[HISS] Ca4Zn3HgAs4 (P1): directional harmonic mean hole mass ⟨1/mh*⟩⁻¹ = 0.479 m0, energy relative to the composition-weighted average of CaZnAs and CaHgAs in their C2/m forms = -8.679 meV atom⁻¹
[HSE] ZrTiAg (I4mm, #107), +1% uniaxial strain parallel to [100]: calculated E_gap = 0.00 eV
[MS0] Zr4C3P (Pm-3m, #221): volume = 14.4 Å^3/atom
[GGA-PBEsol] Ba5Se4Te (Immm, #71): formation energy per atom = -2.00 eV atom⁻¹